{"compound": "BaY2TiO6", "space_group": "P4_2/n", "method": "r2SCAN", "magnetic moment [Bohr magnetons per atom]": 0.0}
{"compound": "Rb2SrBeH6", "space_group": "P3", "method": "r2SCAN", "magnetic moment [Bohr magnetons per atom]": 0.0}
{"compound": "Sr2MgIn2N4", "space_group": "P-6m2", "method": "r2SCAN", "magnetic moment [Bohr magnetons per atom]": 0.0}
{"compound": "Cu3O2F2", "space_group": "P2_1/c", "method": "r2SCAN+U+rVV10", "magnetic moment [Bohr magnetons per atom]": 0.0}
{"compound": "ScIn5S4", "space_group": "P-3", "method": "r2SCAN+rVV10", "magnetic moment [Bohr magnetons per atom]": 0.0}
{"compound": "Bi2IrO5", "space_group": "Pc", "method": "r2SCAN+rVV10", "magnetic moment [Bohr magnetons per atom]": 0.0}
{"compound": "villiaumite (NaF)", "method": "r2SCAN0", "magnetic moment [Bohr magnetons per atom]": 0.0}
{"compound": "BiZn2RhO5", "space_group": "Pmc21", "method": "r2SCAN+rVV10", "magnetic moment [Bohr magnetons per atom]": 0.0}